DFT results

When Ce1 Cs1 Pd1 S3 (P2_1/m, no. 11) is calculated with r²SCAN+rVV10, the Cs-site V_zz is -6.94 ×10²¹ V/m², the (V_xx − V_yy)/V_zz at the Cs site is 0.54, the modulus of the cesium nuclear quadrupole coupling e²Qq/h is 0.576 MHz and the highest nuclear quadrupole resonance frequency of cesium is 0.120 MHz. When Al4 Ge2 Rh1 Y2 (I4/mmm, no. 139) is calculated with r²SCAN, the Y-site V_zz is 0.27 ×10²¹ V/m², the (V_xx − V_yy)/V_zz at the Y site is 0.00, the Rh-site V_zz is 3.51 ×10²¹ V/m², the (V_xx − V_yy)/V_zz at the Rh site is 0.00, the Al-site V_zz is 3.99 ×10²¹ V/m² and the (V_xx − V_yy)/V_zz at the Al site is 0.93. We ran r²SCAN on CoPtGeAs (P3m1) and found that its Co-site V_zz is -0.16 ×10²¹ V/m², its (V_xx − V_yy)/V_zz at the Co site is 0.50, its modulus of the cobalt nuclear quadrupole coupling e²Qq/h is 1.59 MHz, its highest nuclear quadrupole resonance frequency of cobalt is 0.333 MHz, its Ge-site V_zz is 4.76 ×10²¹ V/m² and its (V_xx − V_yy)/V_zz at the Ge site is 0.02. When Nb6 Pt1 V1 (Pm-3, no. 200) is calculated with r²SCAN, the Nb-site V_zz is 11.2 ×10²¹ V/m², the (V_xx − V_yy)/V_zz at the Nb site is 0.09, the modulus of the niobium nuclear quadrupole coupling e²Qq/h is 86.8 MHz, the highest nuclear quadrupole resonance frequency of niobium is 14.5 MHz, the V-site V_zz is 0.00 ×10²¹ V/m² and the Pt-site V_zz is 0.00 ×10²¹ V/m². We ran r²SCAN+U on Cd1 Cr1 F6 (R-3, no. 148) and found that its Cd-site V_zz is -0.86 ×10²¹ V/m², its (V_xx − V_yy)/V_zz at the Cd site is 0.00, its Cr-site V_zz is 10.6 ×10²¹ V/m², its (V_xx − V_yy)/V_zz at the Cr site is 0.00, its modulus of the chromium nuclear quadrupole coupling e²Qq/h is 38.5 MHz and its highest nuclear quadrupole resonance frequency of chromium is 19.3 MHz. We ran r²SCAN+U on Mg4 Mo2 O9 (C2/c, no. 15) and found that its Mo-site V_zz is 10.4 ×10²¹ V/m², its (V_xx − V_yy)/V_zz at the Mo site is 0.31, its modulus of the molybdenum nuclear quadrupole coupling e²Qq/h is 5.55 MHz and its highest nuclear quadrupole resonance frequency of molybdenum is 1.63 MHz. When AlB2-type ScB2 (P6/mmm) is calculated with r²SCAN, the Sc-site V_zz is 1.13 ×10²¹ V/m², the (V_xx − V_yy)/V_zz at the Sc site is 0.00, the modulus of the scandium nuclear quadrupole coupling e²Qq/h is 6.03 MHz, the highest nuclear quadrupole resonance frequency of scandium is 1.29 MHz, the B-site V_zz is 0.52 ×10²¹ V/m² and the (V_xx − V_yy)/V_zz at the B site is 0.00. We ran r²SCAN on Ir3 Sn5 Sr2 (Ibam, no. 72) and found that its Sr-site V_zz is 1.99 ×10²¹ V/m², its (V_xx − V_yy)/V_zz at the Sr site is 0.02, its modulus of the strontium nuclear quadrupole coupling e²Qq/h is 14.7 MHz and its highest nuclear quadrupole resonance frequency of strontium is 2.45 MHz. We ran r²SCAN+rVV10 on Br6 Ge2 Zn1 (C2/c, no. 15) and found that its Zn-site V_zz is -0.78 ×10²¹ V/m², its (V_xx − V_yy)/V_zz at the Zn site is 0.72, its modulus of the zinc nuclear quadrupole coupling e²Qq/h is 2.31 MHz, its highest nuclear quadrupole resonance frequency of zinc is 0.640 MHz, its Ge-site V_zz is -5.24 ×10²¹ V/m² and its (V_xx − V_yy)/V_zz at the Ge site is 0.23. We ran r²SCAN on Ag2 F6 Na1 Zn1 (P2_1/c, no. 14) and found that its Zn-site V_zz is 3.90 ×10²¹ V/m², its (V_xx − V_yy)/V_zz at the Zn site is 0.39, its modulus of the zinc nuclear quadrupole coupling e²Qq/h is 11.5 MHz and its highest nuclear quadrupole resonance frequency of zinc is 3.36 MHz. When Cu5 Ga1 Pt2 (Pbam, no. 55) is calculated with r²SCAN, the Ga-site V_zz is 7.45 ×10²¹ V/m², the (V_xx − V_yy)/V_zz at the Ga site is 0.09, the modulus of the gallium nuclear quadrupole coupling e²Qq/h is 30.8 MHz and the highest nuclear quadrupole resonance frequency of gallium is 15.4 MHz. When Cu1 Ni14 Pt1 (Amm2, no. 38) is calculated with r²SCAN, the Cu-site V_zz is -1.46 ×10²¹ V/m², the (V_xx − V_yy)/V_zz at the Cu site is 0.57, the modulus of the copper nuclear quadrupole coupling e²Qq/h is 7.74 MHz and the highest nuclear quadrupole resonance frequency of copper is 4.08 MHz.